DFT results

H-terminated Si(111) (one H per top Si atom) with 2.6 H per nm² replaced by Cl, 1.15 nm² supercell by HSE06//r2SCAN+rVV10 (remark: r2SCAN+rVV10 missed its lab check on level shifts) -> shift of the vacuum level from the unmodified surface (against the potential deep in the slab) 0.61 eV
HBr-adsorbed anatase TiO2(101) (1.7 HBr/nm², initially bare), 1.16 nm² supercell by rev-vdW-DF2//r2SCAN+rVV10 -> shift of the vacuum level from the unmodified surface (against the potential deep in the slab) 0.50 eV
amorphous HfO2 with 6.7 OH per nm², after adsorbing 5.0 HCl per nm², 1.20 nm² cell by HSE06//r2SCAN+rVV10 (remark: a rebuilt layer, which a real surface needn't reach; one patch of a glass that a learned potential made) -> shift of the vacuum level from the unmodified surface (against the potential deep in the slab) 1.45 eV
β-phase Si3N4(0001) with 6.0 NH2 and 6.0 NH per nm² and 2.7 HCl per nm² adsorbed on it, 1.50 nm² supercell by rev-vdW-DF2//r2SCAN+rVV10 -> shift of the vacuum level from the unmodified surface (against the potential deep in the slab) 1.25 eV
initially bare bixbyite In2O3(111) surface at an adsorbed HBr coverage of 0.6 nm⁻², 1.78 nm² supercell by rev-vdW-DF2//r2SCAN+rVV10 -> shift of the vacuum level from the unmodified surface (against the potential deep in the slab) -0.04 eV
hydroxylated (0001) surface of α-quartz SiO2, initially with 9.7 geminal silanol groups nm⁻², after adsorbing 4.2 HF nm⁻², 1.44 nm² supercell by HSE06//r2SCAN+rVV10 (remark: a rebuilt layer, which a real surface needn't reach) -> shift of the vacuum level from the unmodified surface (against the potential deep in the slab) -0.47 eV
initially clean wurtzite ZnO(10-10) surface after adsorption of 8.9 H atoms per nm², 1.34 nm² supercell by HSE06//r2SCAN+rVV10 -> shift of the vacuum level from the unmodified surface (against the potential deep in the slab) 0.66 eV
NH2/NH3-terminated AlN(0001) (3:1, one ligand on every top Al) after NH2-to-F exchange at 6.0 sites/nm², 1.00 nm² supercell by RPBE//r2SCAN+rVV10 (remark: the polar slab has an unscreened field) -> shift of the vacuum level from the unmodified surface (against the potential deep in the slab) 0.91 eV